DFT results

Crystal & Symmetry & Case & Functional & Remark & Result \\
\hline
gaseous Mo(C2H4)(CO)⁺ & - & sextet, cation of: carbonyl(ethylene)molybdenum & B2GP-PLYP-D3(BJ)//ωB97X-D3(BJ) & the doublet is spin-contaminated, so the true gap may differ much; a ground state's spin is unsure & electronic energy difference, doublet minus sextet 0.51 eV \\
SiH$_3$(NiPr$_2$) bound to hydroxylated bixbyite-phase Y$_2$O$_3$(111), areal density of bridging OH 3.1/nm² & - & coverage 0.52 per nm², intact & r2SCAN+rVV10 & - & deformation energy of the surface 0.57 eV; E(adsorbate in adsorbed geometry) − E(relaxed free adsorbate) 1.96 eV; interaction energy of the deformed adsorbate and surface -3.99 eV; dispersion component of the adsorption energy from the nonlocal correlation functional -0.50 eV \\
amorphous In-Ga-Zn-O (In:Ga:Zn = 4:1:1) & - & In atom (bonded to 7 O at 2.17 to 2.63 Å), defect-free, quenched sample 4 & HSE06 on r2SCAN geometries & such values missed their lab check, which had only other elements; a learned potential made the glass; the sign means little, as η is near 1 & QCC C_Q for In-115 165 MHz \\
monoclinic InGaZnO$_4$ & P2/m & V$_{\mathrm{Ga}}$–H$_{\mathrm{i}}$, Ga and Zn ordered in rows, charge -1, spin 1/2, about C1 symmetry, nucleus: O with 2 Ga at 1.89 to 2.18 Å and 2 Zn at 1.98 to 1.99 Å, 2.55 Å from the atom with the most spin & DD-PBE0 on HSE06 geometries & this charge is never the stable one; the sign means little, as η is near 1 & C$_Q$(¹⁷O) 2.95 MHz \\
the (30-31)[1-210] symmetric tilt grain boundary in AlB2-type TiB2 & - & - & r2SCAN + Landauer transport & this method missed its lab check on pure metals' clean boundaries & specific resistance (resistance × area) 4.05 fΩ m²; 1 − T̄ (T̄ = mean electron transmission probability) 58.3 %; conductance per area from the Landauer formula 0.1442 ×10¹⁵ S/m² \\
Si-substituted InAs (F-43m, 1.56% Si occupancy on the In site, 2.8×10²⁰ cm⁻³) & - & periodic array of neutral dopants, at the undoped r2SCAN+rVV10 lattice, no spin-orbit coupling & r2SCAN & not checked against measurements & free-electron density normalized to the dopant density (n/N$_{dop}$) 1 \\
gas-phase dissociative electron attachment e⁻ + EtCOMe → CH3CO⁻ + C2H5 & - & parent molecule: 2-butanone & B2GP-PLYP-D3(BJ)//ωB97X-D3(BJ) & not checked against measurements & E$_{th}$ (thermochemical, 0 K) 3.12 eV \\
substrate-free 1L 2H-WSe$_2$ with one Br adatom & - & - & r2SCAN+rVV10 & - & stable charge state at midgap Fermi level -1 e \\
pseudomorphic Ir overlayer on bare WC(0001)-W & - & - & rev-vdW-DF2 & the same calculation in r2SCAN+rVV10 missed its lab check on wetting & ΔE per atom for adding monolayer 1 from unstrained bulk metal (< 0 for wetting) -0.88 eV; film growth energy per atom for monolayer 2, referenced to the relaxed bulk metal 0.61 eV; film growth energy per atom for monolayer 3, referenced to the relaxed bulk metal 0.18 eV; change in surface energy on adding the first monolayer, relative to the bulk metal -1.93 J/m^2; adsorption energy per atom of the first monolayer, free-atom reference (positive = exothermic) 8.59 eV \\
non-crystalline Al$_2$O$_3$ layer over a non-crystalline SiO$_2$ underlayer & - & Si atom (bonded to 3 O at 1.61 to 1.72 Å; 1.4 Å from the defect's centre; 6.5 Å into the amorphous SiO2 from the interface) at an O vacancy (charge 0; 5.9 Å into the amorphous SiO2 from the interface) in a stack & HSE06 ΔSCF & atoms' shifts narrowly missed their lab check; one small model of the interface; the frozen core made Si's shifts 12% too large in test molecules & Si 2p BE shift (reference: mean peak position inside the amorphous SiO$_2$, defect absent) -0.48 eV \\
single C adatom on the W(100) surface & - & - & transition-state theory on PBEsol with r2SCAN+rVV10's prefactor & the same calculation in r2SCAN+rVV10 missed its lab check on barriers & adatom hop rate per path along the second-easiest diffusion direction at 25 °C 1.4e-23 s⁻¹; adatom hop rate per path along the second-easiest diffusion direction at 100 °C 2.2e-16 s⁻¹; adatom hop rate per path along the second-easiest diffusion direction at 250 °C 3.5e-08 s⁻¹; adatom hop rate per path along the second-easiest diffusion direction at 400 °C 0.0012 s⁻¹ \\
interstitial K in amorphous Al$_3$O$_3$N & - & Fermi level at mid-gap & r2SCAN & not checked against measurements; a learned potential made the glass & q of the most stable charge state 1 e \\